Simulation summary

trigonal O8Si2SnTi (P3, #143), P3 ordered phase, 50% dissimilar pairs by DFT-PBE → energy relative to the P3 ordering with 25% unlike pairs -10.76 meV/atom